With HSE06 on r²SCAN geometries, we obtain for a Ga atom (bonded to 4 O; to 5 O without the defect; 3.84 Å from the defect) at an O vacancy (charge +2; the missing O was bonded to 2 In, 1 Ga and 1 Zn; nearest metals Ga at 2.1 Å, In at 2.3 Å, Zn at 2.5 Å, In at 2.7 Å and Ga at 3.6 Å) in amorphous In-Ga-Zn-O (In:Ga:Zn = 1:3:2) (remark: such values missed their lab check; a learned potential made the glass; includes a lasting rearrangement of the glass) a ⁷¹Ga quadrupolar coupling constant C_Q of 19.9 MHz.
Calculations on a Ga atom (bonded to 4 O; 3.95 Å from the defect) at interstitial H (charge +1; as a hydroxyl; nearest metals Zn at 2.4 Å, In at 2.6 Å, In at 2.9 Å, In at 3.1 Å and Ga at 3.2 Å) in reduced-density amorphous InGaZnO4 (ρ = 5.24 g cm⁻³) with LAK on r²SCAN geometries (remark: such values missed their lab check; a learned potential made the glass) yield a ⁷¹Ga quadrupolar coupling constant C_Q of 18.6 MHz.
With LAK on r²SCAN geometries, we obtain for a Ga atom (bonded to 4 O; to 5 O without the defect; 2.37 Å from the defect) at an O vacancy holding one H (charge +1; as H on metal; the missing O was bonded to 1 Ga and 3 Zn; nearest metals Zn at 1.5 Å, Zn at 2.1 Å, Zn at 2.1 Å, Ga at 2.4 Å and Zn at 3.4 Å) in amorphous Ga-Zn-O with Ga:Zn = 1:5 (remark: such values missed their lab check; a learned potential made the glass) a ⁷¹Ga quadrupolar coupling constant C_Q of -10.2 MHz.
With LAK on r²SCAN geometries, we obtain for a Ga atom (neighbours O at 1.89, 1.91, 2.04, 2.05 and 2.09 Å; nearest metal Ga at 3.02 Å; 3.66 Å from the defect) at interstitial H (charge +1; as a hydroxyl; nearest metals Ga at 2.4 Å, In at 2.5 Å, Ga at 2.6 Å, In at 2.7 Å and Ga at 2.8 Å) in amorphous In-Ga-O with In:Ga = 1:2 (remark: such values missed their lab check; a learned potential made the glass) a ⁷¹Ga quadrupolar coupling constant C_Q of 26.5 MHz and an electric-field-gradient (EFG) asymmetry η of 0.24.
With HSE06 on r²SCAN geometries, we obtain for a Ga atom (bonded to 4 O; 3.66 Å from the defect) at an O vacancy holding one H (charge -1; as H on metal; the missing O was bonded to 3 Ga; nearest metals Ga at 1.8 Å, Ga at 1.9 Å, Ga at 2.2 Å, Ga at 3.3 Å and Ga at 3.9 Å) in amorphous In-Ga-O with In:Ga = 1:5 (remark: such values missed their lab check; a learned potential made the glass; metals trap two of the electrons, and in HSE06 such forms are almost never as stable as charge +1; the sign means little, as η is near 1) a ⁷¹Ga quadrupolar coupling constant C_Q of 14.5 MHz.
With r2SCAN meta-GGA, we obtain for a Ga atom (bonded to 4 O at 1.83 to 1.87 Å) in amorphous In-Ga-Zn-O (In:Ga:Zn = 3:1:1) (pristine, quenched model 4) (remark: such values missed their lab check; a learned potential made the glass) a ⁷¹Ga quadrupolar coupling constant C_Q of -14.7 MHz and an electric-field-gradient (EFG) asymmetry η of 0.60.
Calculations on a Ga atom (bonded to 4 O at 1.77 to 1.88 Å) (the lower in coupling of 2 such) in amorphous Ga-Zn oxide (Ga:Zn = 5:1) (defect-free, quenched sample 2) with r²SCAN with semicore states (remark: such values missed their lab check; a learned potential made the glass; the sign means little, as η is near 1) yield a ⁷¹Ga quadrupolar coupling constant C_Q of -26.1 MHz.
Calculations on a Ga atom (with a share of the trapped electrons; neighbours O at 1.84, 1.90 and 2.01 Å; nearest metal Zn at 2.54 Å; 1.53 Å from the defect) at an O vacancy (charge 0; the missing O was bonded to 1 In, 1 Ga and 1 Zn; nearest metals Ga at 1.5 Å, Zn at 1.6 Å, In at 2.1 Å, In at 3.2 Å and In at 3.4 Å) in amorphous In-Ga-Zn-O (In:Ga:Zn = 4:2:3) with HSE06 on r²SCAN geometries (remark: such values missed their lab check; a learned potential made the glass) yield a ⁷¹Ga quadrupolar coupling constant C_Q of -26.3 MHz and an electric-field-gradient (EFG) asymmetry η of 0.77.
Calculations on a Ga atom (bonded to 5 O at 1.86 to 2.33 Å) in amorphous In-Ga-Zn-O (In:Ga:Zn = 2:1:3) (pristine, quenched model 1) with HSE06 on r²SCAN geometries (remark: such values missed their lab check; a learned potential made the glass) yield a ⁷¹Ga quadrupolar coupling constant C_Q of -17.1 MHz.
With LAK on r²SCAN geometries, we obtain for a Ga atom (bonded to 5 O and 1 H; to 6 O without the defect; 1.99 Å from the defect) at an O vacancy holding one H (charge +1; as H on metal; the missing O was bonded to 3 Ga; nearest metals Ga at 1.8 Å, Ga at 2.0 Å, Ga at 2.1 Å, Ga at 2.8 Å and Ga at 3.4 Å) in amorphous In-Ga-Zn-O (In:Ga:Zn = 1:4:1) (remark: such values missed their lab check; a learned potential made the glass) a ⁷¹Ga quadrupolar coupling constant C_Q of 16.5 MHz.
Calculations on a Ga atom (neighbours O at 1.80, 1.80, 1.85 and 1.91 Å; nearest metal Zn at 2.98 Å; 2.42 Å from the defect) at interstitial H (charge +1; as a hydroxyl; nearest metals Ga at 2.4 Å, Zn at 2.5 Å, Ga at 3.2 Å, In at 3.3 Å and In at 3.6 Å) in amorphous In-Ga-Zn oxide (In:Ga:Zn = 1:1:2) with HSE06 on r²SCAN geometries (remark: such values missed their lab check; a learned potential made the glass; the sign means little, as η is near 1) yield a ⁷¹Ga quadrupolar coupling constant C_Q of 16.4 MHz and an electric-field-gradient (EFG) asymmetry η of 1.
With LAK on r²SCAN geometries, we obtain for a Ga atom (bonded to 4 O; 3.76 Å from the defect) at an O vacancy (charge 0; the missing O was bonded to 3 Ga; nearest metals Ga at 1.5 Å, Ga at 1.6 Å, Ga at 2.2 Å, Ga at 3.4 Å and Ga at 3.5 Å) in amorphous Ga2O3 (a-Ga2O3) (remark: such values missed their lab check; a learned potential made the glass) a ⁷¹Ga quadrupolar coupling constant C_Q of 9.7 MHz.
With HSE06 on r²SCAN geometries, we obtain for a Ga atom (bonded to 4 O; 3.66 Å from the defect) at interstitial H (charge -1; as a hydroxyl; nearest metals Zn at 2.5 Å, Zn at 2.5 Å, Zn at 2.5 Å, Ga at 3.2 Å and Ga at 3.2 Å) in amorphous In-Ga-Zn oxide (In:Ga:Zn = 1:2:1) (remark: such values missed their lab check; a learned potential made the glass; metals trap two of the electrons, and in HSE06 such forms are almost never as stable as charge +1; includes a lasting rearrangement of the glass) a ⁷¹Ga quadrupolar coupling constant C_Q of 14.0 MHz.
With r2SCAN meta-GGA, we obtain for a Ga atom (bonded to 5 O; 3.89 Å from the defect) at interstitial H (charge -1; as H on metal; nearest metals Ga at 1.6 Å, Zn at 1.9 Å, Ga at 2.5 Å, Zn at 3.2 Å and Zn at 3.5 Å) in amorphous In-Ga-Zn-O (In:Ga:Zn = 1:3:6) (remark: such values missed their lab check; a learned potential made the glass; usually not the lowest form at this charge) a ⁷¹Ga quadrupolar coupling constant C_Q of -18.0 MHz and an electric-field-gradient (EFG) asymmetry η of 0.72.
Calculations on a Ga atom (bonded to 4 O; 2.76 Å from the defect) at an O vacancy holding two H (charge 0; as two H on metals; the missing O was bonded to 1 In, 1 Ga and 1 Zn; nearest metals Zn at 1.5 Å, Ga at 2.0 Å, In at 2.2 Å, Ga at 2.8 Å and Zn at 3.7 Å) in amorphous In-Ga-Zn oxide (In:Ga:Zn = 2:1:1) with LAK on r²SCAN geometries (remark: such values missed their lab check; a learned potential made the glass) yield a ⁷¹Ga quadrupolar coupling constant C_Q of 22.4 MHz.
Calculations on a Ga atom (neighbours O at 1.81, 1.84 and 1.84 Å; H at 1.65 Å; nearest metal Zn at 3.12 Å; 1.65 Å from the defect) at an O vacancy holding one H (charge -1; as H on metal; the missing O was bonded to 1 In, 1 Ga and 1 Zn; nearest metals Ga at 1.8 Å, Zn at 2.0 Å, In at 2.5 Å, Zn at 3.0 Å and Zn at 3.3 Å) in amorphous In-Ga-Zn-O (In:Ga:Zn = 2:1:2) with r2SCAN meta-GGA (remark: such values missed their lab check; a learned potential made the glass; it may ionize in a larger cell; metals trap two of the electrons, and in HSE06 such forms are almost never as stable as charge +1; includes a lasting rearrangement of the glass) yield a ⁷¹Ga quadrupolar coupling constant C_Q of 11.7 MHz and an electric-field-gradient (EFG) asymmetry η of 0.18.
With LAK on r²SCAN geometries, we obtain for a Ga atom (bonded to 5 O; 3.96 Å from the defect) at an O vacancy (charge +2; the missing O was bonded to 2 In and 2 Ga; nearest metals Ga at 2.2 Å, In at 2.3 Å, In at 2.5 Å, Ga at 2.8 Å and Zn at 3.3 Å) in amorphous In-Ga-Zn-O (In:Ga:Zn = 4:1:1) (remark: such values missed their lab check; a learned potential made the glass; includes a lasting rearrangement of the glass) a ⁷¹Ga quadrupolar coupling constant C_Q of -17.3 MHz.
Calculations on a Ga atom (bonded to 5 O; 2.68 Å from the defect) at an O vacancy (charge 0; the missing O was bonded to 1 In and 2 Ga; nearest metals Ga at 2.0 Å, In at 2.0 Å, Ga at 2.7 Å, Ga at 3.2 Å and In at 3.5 Å) in amorphous In-Ga-O with In:Ga = 3:1 with r2SCAN meta-GGA (remark: such values missed their lab check; a learned potential made the glass) yield a ⁷¹Ga quadrupolar coupling constant C_Q of 34.2 MHz and an electric-field-gradient (EFG) asymmetry η of 0.33.
With r²SCAN with semicore states, we obtain for a Ga atom (bonded to 5 O at 1.87 to 2.03 Å) in amorphous In-Ga-Zn-O (In:Ga:Zn = 2:3:1) (pristine, quenched model 1) (remark: such values missed their lab check; a learned potential made the glass) a ⁷¹Ga quadrupolar coupling constant C_Q of 29.9 MHz.
With LAK on r²SCAN geometries, we obtain for a Ga atom (with a share of the trapped electrons; neighbours O at 1.89, 2.01 and 2.05 Å; nearest metal Zn at 2.41 Å; 2.92 Å from the defect) at interstitial H (charge -1; as a hydroxyl; nearest metals Ga at 2.4 Å, Zn at 2.4 Å, Ga at 2.7 Å, Ga at 2.8 Å and Ga at 2.8 Å) in amorphous Ga-Zn oxide (Ga:Zn = 1:1) (remark: such values missed their lab check; a learned potential made the glass; metals trap two of the electrons, and in HSE06 such forms are almost never as stable as charge +1; includes a lasting rearrangement of the glass) a ⁷¹Ga quadrupolar coupling constant C_Q of -40.3 MHz and an electric-field-gradient (EFG) asymmetry η of 0.36.
Calculations on a Ga atom (bonded to 4 O; 3.77 Å from the defect) at an O vacancy holding one H (charge +1; as H on metal; the missing O was bonded to 3 In; nearest metals In at 2.1 Å, In at 2.2 Å, In at 2.6 Å, Zn at 3.3 Å and Zn at 3.5 Å) in amorphous In-Ga-Zn oxide (In:Ga:Zn = 3:1:2) with r2SCAN meta-GGA (remark: such values missed their lab check; a learned potential made the glass) yield a ⁷¹Ga quadrupolar coupling constant C_Q of 24.5 MHz and an electric-field-gradient (EFG) asymmetry η of 0.60.
Calculations on a Ga atom (bonded to 4 O; to 5 O without the defect; 3.57 Å from the defect) at interstitial H (charge +1; as a hydroxyl; nearest metals In at 2.6 Å, In at 2.6 Å, In at 2.9 Å, In at 3.2 Å and Ga at 3.4 Å) in amorphous In-Ga oxide (In:Ga = 2:1) with LAK on r²SCAN geometries (remark: such values missed their lab check; a learned potential made the glass) yield a ⁷¹Ga quadrupolar coupling constant C_Q of 24.1 MHz.
Calculations on a Ga atom (bonded to 5 O; 3.93 Å from the defect) at interstitial H (charge -1; as a hydroxyl; nearest metals Ga at 2.4 Å, In at 2.6 Å, In at 2.7 Å, Ga at 2.8 Å and Ga at 2.9 Å) in amorphous In-Ga-O with In:Ga = 1:1 with r2SCAN meta-GGA (remark: such values missed their lab check; a learned potential made the glass; the structure isn't a minimum in HSE06; metals trap two of the electrons, and in HSE06 such forms are almost never as stable as charge +1; includes a lasting rearrangement of the glass) yield a ⁷¹Ga quadrupolar coupling constant C_Q of -11.3 MHz and an electric-field-gradient (EFG) asymmetry η of 0.88.